{"compound": "gas-phase reaction MoH2Cp2 + SiF(OSiH3)3 → MoH2CpF + Si(OSiH3)3(cyclo[CHCHCHCHCH])", "system": "second reactant: a molecular model of a fluoride; surface modeled: silica", "method": "ωB97M-V//ωB97X-D3(BJ)", "remark": "not checked against measurements; the saddle lies below the separated products", "ΔH‡(298 K) relative to separated reactants on the singlet surface [kJ/mol]": 197.5}
{"compound": "Si₀.₅Ge₀.₅(100) with coadsorbed OH (on every dimer Si) and H (on every dimer Ge) in an alternating-side pattern along the row", "system": "etch step (*GeH)(*Si)2Si(OH) + HF(g) → (*GeH)(*Si)2SiF + H2O(g) (HF replacing OH), silicon atom with starting bonds of 1.66 Å to oxygen, 2.35 and 2.36 Å to silicon and 2.47 Å to germanium, losing the 1.66 Å bond, 1.22 nm² simulation cell", "method": "rev-vdW-DF2//r2SCAN+rVV10", "remark": "not checked against measurements; one random arrangement of the alloy", "adsorption energy of the pre-reaction complex (negative if exothermic) [eV]": -0.67, "reaction energy from separated reactants to separated products [eV]": -0.37, "relative energy of the adsorbed product state (separated reactants = 0) [eV]": -0.80, "energy required to desorb the volatile reaction product [eV]": 0.43}
{"compound": "CH3OH adsorbed on Ir(111) precovered with 1.9 hfac per nm²", "system": "1.61 nm² cell, hfac: hexafluoroacetylacetonate", "method": "rev-vdW-DF2", "remark": "this method missed its lab check on clean surfaces; the clean surface's cell may differ in width", "change in adsorption energy relative to the clean surface (positive = weaker binding) [eV]": -0.21}
{"compound": "aqueous cleavage of the Si-N bond of Si(OSi(OH)3)(OH)2-NHSiH3 (a cluster model of nitride with silica on it) by H2F3⁻", "system": "microsolvated by 3 extra waters, 1 mol/L etchant, associative route", "method": "r2SCAN-D4/SMD//B3LYP-D4", "remark": "this method missed its lab check; ωB97M-V's Si-N barriers are far below those from measured etch rates", "activation free energy at 25 °C (largest rise from the reactants or any earlier minimum) [kJ/mol]": 24.7, "per-bond log10 TST rate (rate in s⁻¹) for 1 M etchant at T = 25 °C": 8.5}